Computed values

r²SCAN gives N4Sc3Ti (Cmmm, No. 65) a density of 4.59 g/cm3, an E_compound − E_competing phases of 3 meV per atom, an atomisation energy per atom of 6.61 eV per atom and a Fermi-level density of states of 0.17 per eV per atom.

r²SCAN gives LaCu2Ga5 (Immm) a density of 7.29 g/cm3, an E_compound − E_competing phases of 49 meV per atom and a Fermi-level density of states of 0.25 per eV per atom.

r²SCAN gives As2GaNi7 (I4/mmm, No. 139) a density of 8.50 g/cm3, an E_compound − E_competing phases of 23 meV per atom, an atomisation energy per atom of 4.37 eV per atom and a Fermi-level density of states of 0.35 per eV per atom.

r2SCAN+rVV10 predicts that Tl2MnCl4 (P21/m) has a density of 5.04 g/cm3, an E_compound − E_competing phases of 47 meV per atom and an atomisation energy per atom of 3.30 eV per atom.

r²SCAN gives Mg2OS (Pmmn, No. 59) a density of 2.90 g/cm3, an E_compound − E_competing phases of 68 meV per atom and an atomisation energy per atom of 4.56 eV per atom.

r²SCAN gives Ni5SnAs2 (Cmcm) a density of 8.97 g/cm3, an E_compound − E_competing phases of 102 meV per atom, an atomisation energy per atom of 4.19 eV per atom and a Fermi-level density of states of 0.62 per eV per atom.

r²SCAN gives BaGd2Se4 (Pnma, No. 62) a density of 6.12 g/cm3, an E_compound − E_competing phases of -61 meV per atom and an atomisation energy per atom of 5.16 eV per atom. Measurements on BaGd2Se4 (Pnma) find a density of 6.21 g/cm³ (CaFe2O4 type, X-ray density).

r²SCAN gives Ca3LaSi8 (P-4m2) a density of 3.20 g/cm3, an E_compound − E_competing phases of 10 meV per atom, an atomisation energy per atom of 4.45 eV per atom and a Fermi-level density of states of 0.27 per eV per atom.

rev-vdW-DF2 gives PbSb2Te4 (R-3m) a density of 6.85 g/cm3 and an E_compound − E_competing phases of 6 meV per atom.

r2SCAN+rVV10 gives Ag3AsS4 (Pmn21) a density of 5.01 g/cm3, an E_compound − E_competing phases of 11 meV per atom and an atomisation energy per atom of 3.23 eV per atom.

r²SCAN predicts that B20 NiSi has a density of 6.48 g/cm3, an E_compound − E_competing phases of 108 meV per atom, an atomisation energy per atom of 5.03 eV per atom and a Fermi-level density of states of 0.30 per eV per atom. Experimentally, NiSi (Pnma) has a density of 5.99 g/cm³.

r²SCAN predicts that B6O18ScSr6Y (R-3, No. 148) has a density of 4.19 g/cm3, an E_compound − E_competing phases of -9 meV per atom and an atomisation energy per atom of 6.54 eV per atom.

r²SCAN predicts that Ag2CdGeS4 (Pmn2_1, No. 31) has a density of 4.78 g/cm3, an E_compound − E_competing phases of -10 meV per atom and an atomisation energy per atom of 3.26 eV per atom. When it is measured, the density is 4.8334 g/cm³ (orthorhombic, Pmn2_1, X-ray density).

r²SCAN predicts that Co2MnNa2 (Immm, No. 71) has a density of 3.67 g/cm3, an E_compound − E_competing phases of 664 meV per atom, an atomisation energy per atom of 2.39 eV per atom and a Fermi-level density of states of 0.30 per eV per atom.

r²SCAN predicts that GdIn7Pt2 (I4/mmm, No. 139) has a density of 9.78 g/cm3, an E_compound − E_competing phases of -13 meV per atom, an atomisation energy per atom of 3.81 eV per atom and a Fermi-level density of states of 0.29 per eV per atom.

r2SCAN+U predicts that ilmenite-type MnGeO3 (R-3) has a density of 5.57 g/cm3 and an E_compound − E_competing phases of -11 meV per atom. Measurements on MnGeO3 (orthopyroxene (enstatite type), Pbca) find a density of 4.777 g/cm³ (X-ray lattice constants).